## Sb4O4SeS (space group #6)
r2SCAN+D4 results
remark: doubtful: the cell and its end members may not have kept one structure
mixing enthalpy with respect to P21/m Sb2O2S and P21/m Sb2O2Se: 0.739 meV/atom